## amorphous indium gallium oxide with an atomic In:Ga ratio of 1:5, O atom (bonded to 3 Ga; 2.48 Å from the defect) at an O vacancy holding two H (charge 0; as two H on metals; the missing O was bonded to 1 In and 2 Ga; nearest metals Ga at 1.6 Å, Ga at 2.1 Å, In at 2.4 Å, Ga at 3.2 Å and Ga at 3.6 Å)
r2SCAN meta-GGA results
remark: not checked against measurements; a learned potential made the glass; with the core hole its sign may differ
ΔE$_B$(O 1s, initial state) with respect to the pristine-film O average: 0.31 eV
initial-state O 1s core-level binding energy shift relative to the same atom in the defect-free structure: 0.04 eV

## amorphous gallium zinc oxide with an atomic Ga:Zn ratio of 2:1, O atom (bonded to 1 Ga and 2 Zn; 3.33 Å from the defect) at interstitial H (charge +1; as a hydroxyl; nearest metals Ga at 2.3 Å, Ga at 2.5 Å, Ga at 2.5 Å, Ga at 2.7 Å and Zn at 2.8 Å)
r2SCAN meta-GGA results
remark: not checked against measurements; a learned potential made the glass; includes a lasting rearrangement of the glass; without the cell's charged background, about 0.2 eV higher per unit of positive charge; with the core hole its sign may differ
ΔE$_B$(O 1s, initial state) with respect to the pristine-film O average: 0.11 eV
initial-state O 1s core-level binding energy shift relative to the same atom in the defect-free structure: 0.23 eV

## amorphous gallium zinc oxide with an atomic Ga:Zn ratio of 5:1, O atom (bonded to 1 Ga and 2 Zn; 3.06 Å from the defect) at an O vacancy holding one H (charge -1; as H on metal; the missing O was bonded to 3 Ga and 1 Zn; nearest metals Ga at 1.6 Å, Ga at 1.7 Å, Ga at 2.3 Å, Zn at 2.6 Å and Ga at 3.4 Å)
r2SCAN meta-GGA results
remark: not checked against measurements; a learned potential made the glass; metals trap two of the electrons; without the cell's charged background, about 0.2 eV higher per unit of positive charge; with the core hole its sign may differ
ΔE$_B$(O 1s, initial state) with respect to the pristine-film O average: -0.16 eV
initial-state O 1s core-level binding energy shift relative to the same atom in the defect-free structure: 0.23 eV

## amorphous form of Ga$_2$O$_3$, O atom (bonded to 3 Ga; 3.12 Å from the defect) at an O vacancy (charge +2; the missing O was bonded to 3 Ga; nearest metals Ga at 2.1 Å, Ga at 2.2 Å, Ga at 3.0 Å, Ga at 3.1 Å and Ga at 3.3 Å)
r2SCAN meta-GGA results
remark: not checked against measurements; a learned potential made the glass; without the cell's charged background, about 0.2 eV higher per unit of positive charge; with the core hole its sign may differ
ΔE$_B$(O 1s, initial state) with respect to the pristine-film O average: 0.28 eV
initial-state O 1s core-level binding energy shift relative to the same atom in the defect-free structure: 0.14 eV

## amorphous In-Ga-Zn oxide (In:Ga:Zn = 3:2:1), O atom (bonded to 2 In and 2 Ga; 3.64 Å from the defect) at interstitial H (charge -1; as a hydroxyl; nearest metals Ga at 2.4 Å, In at 2.8 Å, Zn at 2.9 Å, Zn at 3.0 Å and Ga at 3.6 Å)
r2SCAN meta-GGA results
remark: not checked against measurements; a learned potential made the glass; it may ionize in a larger cell; metals trap two of the electrons, and in HSE06 such forms are almost never as stable as charge +1; includes a lasting rearrangement of the glass; without the cell's charged background, about 0.2 eV higher per unit of positive charge; with the core hole its sign may differ
ΔE$_B$(O 1s, initial state) with respect to the pristine-film O average: 0.30 eV
initial-state O 1s core-level binding energy shift relative to the same atom in the defect-free structure: 0.18 eV

## amorphous oxide with a metal composition of In:Ga:Zn = 1:1:2, O atom (bonded to 2 In and 1 Ga; 2.66 Å from the defect) at an O vacancy holding two H (charge +2; as one H on metal and a hydroxyl; the missing O was bonded to 2 In and 2 Zn; nearest metals Zn at 1.9 Å, In at 2.2 Å, In at 2.5 Å, Zn at 2.6 Å and Ga at 3.3 Å)
r2SCAN meta-GGA results
remark: not checked against measurements; a learned potential made the glass; without the cell's charged background, about 0.2 eV higher per unit of positive charge; with the core hole its sign may differ
ΔE$_B$(O 1s, initial state) with respect to the pristine-film O average: 0.08 eV
initial-state O 1s core-level binding energy shift relative to the same atom in the defect-free structure: 0.30 eV

## amorphous gallium zinc oxide with an atomic Ga:Zn ratio of 1:5, O atom (bonded to 4 Zn; 3.61 Å from the defect) at an O vacancy holding two H (charge 0; as two H on metals; the missing O was bonded to 1 Ga and 3 Zn; nearest metals Ga at 1.6 Å, Zn at 2.1 Å, Zn at 2.2 Å, Zn at 3.0 Å and Zn at 3.5 Å)
r2SCAN meta-GGA results
remark: not checked against measurements; a learned potential made the glass; includes a lasting rearrangement of the glass; with the core hole its sign may differ
ΔE$_B$(O 1s, initial state) with respect to the pristine-film O average: -0.07 eV
initial-state O 1s core-level binding energy shift relative to the same atom in the defect-free structure: -0.18 eV

## amorphous oxide with a metal composition of In:Ga:Zn = 10:1:1, O atom (bonded to 3 In; 3.44 Å from the defect) at an O vacancy (charge 0; the missing O was bonded to 4 In; nearest metals In at 1.8 Å, In at 2.0 Å, In at 2.4 Å, In at 2.7 Å and In at 3.9 Å)
r2SCAN meta-GGA results
remark: not checked against measurements; a learned potential made the glass; with the core hole its sign may differ
ΔE$_B$(O 1s, initial state) with respect to the pristine-film O average: -0.45 eV
initial-state O 1s core-level binding energy shift relative to the same atom in the defect-free structure: 0.11 eV

## amorphous indium gallium oxide with an atomic In:Ga ratio of 1:1, O atom (bonded to 1 In and 2 Ga; 2.83 Å from the defect) at an O vacancy holding two H (charge +2; as one H on metal and a hydroxyl; the missing O was bonded to 2 In and 2 Ga; nearest metals Ga at 2.0 Å, In at 2.3 Å, Ga at 2.3 Å, In at 3.0 Å and In at 3.3 Å)
r2SCAN meta-GGA results
remark: not checked against measurements; a learned potential made the glass; without the cell's charged background, about 0.2 eV higher per unit of positive charge; with the core hole its sign may differ
ΔE$_B$(O 1s, initial state) with respect to the pristine-film O average: -0.02 eV
initial-state O 1s core-level binding energy shift relative to the same atom in the defect-free structure: 0.01 eV

## amorphous In-Zn oxide (In:Zn = 5:1), O atom (bonded to 4 In; 1.97 Å from the defect) at an O vacancy holding one H (charge +1; as H on metal; the missing O was bonded to 3 In and 1 Zn; nearest metals In at 1.8 Å, In at 2.0 Å, Zn at 2.2 Å, In at 2.4 Å and In at 3.4 Å)
r2SCAN meta-GGA results
remark: not checked against measurements; a learned potential made the glass; includes a lasting rearrangement of the glass; without the cell's charged background, about 0.2 eV higher per unit of positive charge; with the core hole its sign may differ
ΔE$_B$(O 1s, initial state) with respect to the pristine-film O average: -0.27 eV
initial-state O 1s core-level binding energy shift relative to the same atom in the defect-free structure: -0.03 eV

## amorphous oxide with a metal composition of In:Ga:Zn = 1:3:6, O atom (bonded to 2 Ga and 1 Zn; 3.56 Å from the defect) at interstitial H (charge -1; as H on metal; nearest metals Zn at 1.7 Å, Zn at 1.9 Å, Zn at 2.0 Å, Zn at 3.1 Å and Zn at 3.4 Å)
r2SCAN meta-GGA results
remark: not checked against measurements; a learned potential made the glass; usually not the lowest form at this charge; includes a lasting rearrangement of the glass; without the cell's charged background, about 0.2 eV higher per unit of positive charge; with the core hole its sign may differ
ΔE$_B$(O 1s, initial state) with respect to the pristine-film O average: 0.30 eV
initial-state O 1s core-level binding energy shift relative to the same atom in the defect-free structure: 0.07 eV

## amorphous indium gallium oxide with an atomic In:Ga ratio of 1:2, O atom (bonded to 1 In and 2 Ga; 2.99 Å from the defect) at interstitial H (charge -1; as a hydroxyl; nearest metals Ga at 2.3 Å, Ga at 2.5 Å, In at 2.5 Å, Ga at 2.9 Å and In at 3.0 Å)
r2SCAN meta-GGA results
remark: not checked against measurements; a learned potential made the glass; metals trap two of the electrons, and in HSE06 such forms are almost never as stable as charge +1; includes a lasting rearrangement of the glass; without the cell's charged background, about 0.2 eV higher per unit of positive charge; with the core hole its sign may differ
ΔE$_B$(O 1s, initial state) with respect to the pristine-film O average: 0.34 eV
initial-state O 1s core-level binding energy shift relative to the same atom in the defect-free structure: -0.10 eV

## amorphous In-Ga-Zn oxide (In:Ga:Zn = 3:1:1), O atom (bonded to 2 In and 1 Ga; 3.80 Å from the defect) at an O vacancy with one H 3.9 Å away (charge -1; as H on metal; the missing O was bonded to 2 In and 1 Zn; the metals nearest to the vacant site are Ga at 1.1 Å, Zn at 1.8 Å, Zn at 2.0 Å, In at 3.3 Å and Zn at 3.4 Å)
r2SCAN meta-GGA results
remark: not checked against measurements; a learned potential made the glass; it may ionize in a larger cell; metals trap two of the electrons, and in HSE06 such forms are almost never as stable as charge +1; without the cell's charged background, about 0.2 eV higher per unit of positive charge; with the core hole its sign may differ
ΔE$_B$(O 1s, initial state) with respect to the pristine-film O average: -0.71 eV
initial-state O 1s core-level binding energy shift relative to the same atom in the defect-free structure: -0.16 eV

## amorphous In-Ga oxide (In:Ga = 3:1), O atom (bonded to 3 In and 1 Ga; to 2 In and 1 Ga without the defect; 3.65 Å from the defect) at an O vacancy holding two H (charge +2; as one H on metal and a hydroxyl; the missing O was bonded to 3 In and 1 Ga; nearest metals In at 2.1 Å, Ga at 2.2 Å, In at 2.2 Å, In at 2.5 Å and In at 3.4 Å)
r2SCAN meta-GGA results
remark: not checked against measurements; a learned potential made the glass; without the cell's charged background, about 0.2 eV higher per unit of positive charge; with the core hole its sign may differ
ΔE$_B$(O 1s, initial state) with respect to the pristine-film O average: 0.43 eV
initial-state O 1s core-level binding energy shift relative to the same atom in the defect-free structure: 0.34 eV

## amorphous oxide with a metal composition of In:Ga:Zn = 5:1:6, O atom (bonded to 2 In and 2 Zn; 2.97 Å from the defect) at an O vacancy holding one H (charge -1; as H on metal; the missing O was bonded to 1 In and 2 Zn; nearest metals Zn at 1.9 Å, Zn at 2.0 Å, In at 2.4 Å, In at 2.7 Å and Zn at 2.8 Å)
r2SCAN meta-GGA results
remark: not checked against measurements; a learned potential made the glass; metals trap two of the electrons, and in HSE06 such forms are almost never as stable as charge +1; without the cell's charged background, about 0.2 eV higher per unit of positive charge; with the core hole its sign may differ
ΔE$_B$(O 1s, initial state) with respect to the pristine-film O average: 0.10 eV
initial-state O 1s core-level binding energy shift relative to the same atom in the defect-free structure: 0.05 eV

## amorphous indium zinc oxide with an atomic In:Zn ratio of 2:1, O atom (bonded to 3 In and 1 Zn; 3.78 Å from the defect) at interstitial H (charge +1; as a hydroxyl; nearest metals Zn at 2.3 Å, In at 2.6 Å, In at 2.7 Å, In at 2.8 Å and In at 3.0 Å)
r2SCAN meta-GGA results
remark: not checked against measurements; a learned potential made the glass; without the cell's charged background, about 0.2 eV higher per unit of positive charge; with the core hole its sign may differ
ΔE$_B$(O 1s, initial state) with respect to the pristine-film O average: 0.31 eV
initial-state O 1s core-level binding energy shift relative to the same atom in the defect-free structure: 0.08 eV